DFT results

DFT-PBEsol run on hexagonal GeSiO₄ in P6₃mc finished: calculated lowest direct bandgap = 4.242 eV
revTPSS run on trigonal Ga₆N₃P₂As in P3m1, +2.4% biaxial strain in the (0001) plane, other dimensions held finished: DOS within ~0.4 eV of EF = 0.070 states/eV per atom
WC run on monoclinic Co₃NiSi₈ in C2/m, +3% biaxial strain in the (100) plane finished: DOS within ~0.4 eV of EF = 0.292 states/eV per atom
PBE+D3(BJ) run on hexagonal Li₆PBi in P-6m2 finished: frequency of the lowest Γ-point optical mode (negative values denote imaginary frequencies) = 78.35 1/cm